First-principles data

When pseudomorphic Fe/Ti(0001) is calculated with DFT (PBEsol) (remark: the same calculation in r2SCAN+rVV10 missed its lab check on wetting; the slab's magnetism may be an artefact), the energy per atom to add monolayer 3 from the unstrained bulk metal is 0.51 eV.
When pseudomorphic Ir on Pt(100) is calculated with r2SCAN+rVV10 (remark: this method missed its lab check on wetting; the program warned about an electronic state), the energy per atom to add monolayer 3 from the unstrained bulk metal is 0.05 eV and the energy per atom to bury the first monolayer under the substrate's top layer is -0.62 eV.
We ran r2SCAN+rVV10 on pseudomorphic Ni/Pd(100) (remark: this method missed its lab check on wetting; the program warned about an electronic state; the slab's magnetism may be an artefact) and found that its energy per atom to add monolayer 3 from the unstrained bulk metal is 0.18 eV.
When pseudomorphic Ir on Al(110) is calculated with DFT (PBEsol) (remark: the same calculation in r2SCAN+rVV10 missed its lab check on wetting; the first layer mixes with or tears the substrate; a form with a torn or sheared substrate is lower), the energy per atom to add monolayer 3 from the unstrained bulk metal is -0.13 eV and the energy to add 2 monolayers together from the unstrained bulk metal, per cell with one atom in each is 0.42 eV.
We ran rev-vdW-DF2 on pseudomorphic Re on clean cubic TaN(100) (remark: the same calculation in r2SCAN+rVV10 missed its lab check on wetting; includes a change of the substrate itself; a form with a torn or sheared substrate is lower; a soft, vacancy-free slab, unlike the real crystal; the slab's layers can slide, which moves energies by 0.2 eV) and found that its energy per atom to add monolayer 3 from the unstrained bulk metal is 0.22 eV.
We ran RPBE on pseudomorphic Au on Zn(0001) (remark: the same calculation in r2SCAN+rVV10 missed its lab check on wetting; the program warned about an electronic state; a layer relaxed to another structure in this method) and found that its energy per atom to add monolayer 3 from the unstrained bulk metal is 0.19 eV.
When pseudomorphic Mo/Pd(100) is calculated with RPBE (remark: the same calculation in r2SCAN+rVV10 missed its lab check on wetting; the slab's magnetism may be an artefact), the energy per atom to add monolayer 3 from the unstrained bulk metal is 0.50 eV.
When pseudomorphic Mg on clean cubic TaN(100) is calculated with rev-vdW-DF2 (remark: the same calculation in r2SCAN+rVV10 missed its lab check on wetting; a soft, vacancy-free slab, unlike the real crystal; the slab's layers can slide, which moves energies by 0.2 eV), the energy per atom to add monolayer 3 from the unstrained bulk metal is 0.01 eV.
When a pseudomorphic Pt film on the bare ZrN(100) surface is calculated with RPBE (remark: the same calculation in r2SCAN+rVV10 missed its lab check on wetting), the energy per atom to add monolayer 3 from the unstrained bulk metal is 0.08 eV.
We ran RPBE on pseudomorphic Ru/Ti(0001) (remark: the same calculation in r2SCAN+rVV10 missed its lab check on wetting; the slab's magnetism may be an artefact) and found that its energy per atom to add monolayer 3 from the unstrained bulk metal is 0.19 eV.
We ran r2SCAN+rVV10 on pseudomorphic Ni/Au(111) (remark: this method missed its lab check on wetting) and found that its energy per atom to add monolayer 3 from the unstrained bulk metal is 0.52 eV.
We ran rev-vdW-DF2 on pseudomorphic Ru/Ni(110) (remark: the same calculation in r2SCAN+rVV10 missed its lab check on wetting) and found that its energy per atom to add monolayer 3 from the unstrained bulk metal is 0.60 eV.
When pseudomorphic Cu/Pd(110) is calculated with rev-vdW-DF2 (remark: the same calculation in r2SCAN+rVV10 missed its lab check on wetting; two layers have merged into one denser, buckled layer), the energy per atom to add monolayer 3 from the unstrained bulk metal is -0.08 eV.
We ran rev-vdW-DF2 on pseudomorphic Co/Al(110) (remark: the same calculation in r2SCAN+rVV10 missed its lab check on wetting; two layers have merged into one denser, buckled layer; includes a change of the substrate itself; a form with a torn or sheared substrate is lower) and found that its energy per atom to add monolayer 3 from the unstrained bulk metal is -0.33 eV and its energy to add 3 monolayers together from the unstrained bulk metal, per cell with one atom in each is 0.67 eV.
When pseudomorphic Ni/Ir(110) is calculated with rev-vdW-DF2 (remark: the same calculation in r2SCAN+rVV10 missed its lab check on wetting; two layers have merged into one denser, buckled layer), the energy per atom to add monolayer 3 from the unstrained bulk metal is 0.09 eV.
We ran RPBE on pseudomorphic Ru/Ag(110) (remark: the same calculation in r2SCAN+rVV10 missed its lab check on wetting; two layers have merged into one denser, buckled layer; a layer relaxed to another structure in this method) and found that its energy per atom to add monolayer 3 from the unstrained bulk metal is 0.31 eV.